DFT results

Sr6MgAg, (100) film, about 9 Å thick ({110} on the underlying tetragonal axes), with Cd for the outermost Mg
functional: DFT-PBEsol
work function φ: 2.66 eV

monoclinic TaMo4S10 [Cm], sheet, 2 layers
functional: SG4
work function φ: 5.69 eV

orthorhombic Au3Ag4(010) surface [Immm], 6.1 Å film
functional: DFT (r2SCAN)
work function φ: 4.58 eV

tetragonal ScTa4Fe5(101) surface [P4/mmm], 8.9 Å film
functional: HISS
remark: doubtful
work function φ: 3.84 eV

cubic platinum(111) surface [Fm-3m], 9.0 Å film
functional: r2SCAN+SOC
work function φ: 5.73 eV
experimental value: work function = 5.7 eV (single crystal, (111) face, photoemission)

Ti4In, (010) film, about 8 Å thick ({001} on the underlying tetragonal axes), with Tl for the outermost In
functional: HSE12
remark: doubtful
work function φ: 3.90 eV

cubic AgInBi(110) surface [F-43m], 12.0 Å film
functional: HSE03
work function φ: 4.24 eV

La2Pd2Au3 [C2/m], (001) surface, 20.1 Å film
functional: DFT-PBEsol
work function φ: 4.48 eV

tetragonal UPS(100) surface [P4/nmm], 5.6 Å film
functional: DFT-PBEsol
work function φ: 3.61 eV

hexagonal InGa4Bi(11-20) surface [P6/mmm], 9.5 Å film
functional: vdW-DF3-opt2
work function φ: 4.20 eV

hexagonal UPtAl(10-10) surface [P-62m], 17.8 Å film
functional: DFT (LDA)
work function φ: 3.35 eV

monoclinic Ca2Pd2Au3(110) surface [C2/m], 12.0 Å film
functional: r2SCAN+SOC
work function φ: 3.23 eV

Al, (10-11) film, about 11 Å thick, with In for the outermost Al
functional: optB86b-vdW
work function φ: 4.13 eV

Ti2As, (001) film, about 14 Å thick
functional: DFT-PBEsol
work function φ: 3.25 eV

hexagonal MnCu4In(10-10) surface [P63mc], 4.2 Å film
functional: HSE12
work function φ: 4.10 eV

FeNb2S6, sheet
functional: DFT-PBEsol
work function φ: 5.64 eV

Nb8Pt, (110) film, about 14 Å thick, with Ta for the outermost Nb
functional: SOGGA
work function φ: 4.80 eV

TaW2Mo2 [R-3m], (0001) surface, 13.7 Å film
functional: HISS
work function φ: 4.16 eV

1T-cobalt diselenide, sheet, 3 layers
functional: DFT (LDA)
work function φ: 5.55 eV

LaPdAuGe2, (100) film, about 9 Å thick (on the ordered crystal's own axes), with Cd for the outermost Au
functional: hybrid DFT (HSE06)
work function φ: 4.16 eV

GeP, Si substituting for P in a sheet, 1 in 24
functional: DFT-PBEsol
remark: doubtful: a missing or small moment may come from starting with too little spin, or none
work function φ: 5.39 eV

hexagonal NbCu2(11-20) surface [P6/mmm], 4.2 Å film
functional: mBEEF
work function φ: 4.58 eV

monoclinic PdAuBi4(010) surface [P21/c], 10.2 Å film
functional: hybrid DFT (HSE06)
work function φ: 4.09 eV

monoclinic RhAsP(001) surface [P21/c], 11.0 Å film
functional: DFT (LDA)
work function φ: 5.11 eV

tetragonal NbRu5Al4(110) surface [P4/mmm], 8.6 Å film
functional: DFT (r2SCAN)
work function φ: 4.68 eV

rhombohedral Mg4Au3Cu(11-20) surface [R-3m], 4.6 Å film
functional: DFT (r2SCAN)
work function φ: 3.75 eV

trigonal Nb2W3Mo4(0001) surface [P-3m1], 16.6 Å film
functional: mBEEF
work function φ: 4.08 eV

trigonal AuNiBi2(10-10) surface [P-3m1], 15.0 Å film
functional: vdW-DF3-opt1
work function φ: 4.33 eV

cubic Ti2WAl(110) surface [Fm-3m], 8.9 Å film
functional: hybrid DFT (HSE06)
work function φ: 4.65 eV

orthorhombic Mg2FeGa3(010) surface [Cmcm], 8.5 Å film
functional: hybrid DFT (HSE06)
work function φ: 3.77 eV

Heusler YCu2In [Fm-3m], (110) surface, 6.9 Å film
functional: DFT (LDA)
work function φ: 3.53 eV

CaInN, (100) film, about 11 Å thick (on the ordered crystal's own axes), with Ag for the outermost In
functional: DFT (r2SCAN)
work function φ: 3.37 eV